| compound | case | theory | remark | E_a from the adsorbed reactant [eV] |
|---|---|---|---|---|
| the reaction cyclo[C(CH(CH)(CH2))CCHC(CH3)(O)CCH]* → CH3C(O)CCHC(CCH)CH(CH)CH2* on Ru(10-15) | - | RPBE//rev-vdW-DF2 | - | 1.00 |
| reaction Rh(C2H4)(acac)* → Rh(acac)* + C2H4* on Rh(111) | acac: acetylacetonate | optB88-vdW//rev-vdW-DF2 | the same calculation in rev-vdW-DF2 missed its lab check; the saddle has no imaginary mode on a rigid slab | 0.24 |
| bond scission in Al(CH3)3* to give Al(CH3)2* and CH3* on the NiAl(110) slab terminated by Al and Ni and precovered with nickel at 22.4 atoms/nm² | surface cell area 0.94 nm² | RPBE//rev-vdW-DF2 | the surface itself rearranges; the program warned about an electronic state; the layer rearranges into a higher form than its reference, and a lower one may exist; an adsorbed state may be short-lived | 0.77 |
| transfer of one H atom from adsorbed Cp to the Ir(211) surface to leave adsorbed cyclo[CCHCHCHCH] | - | RPBE//rev-vdW-DF2 | - | 1.56 |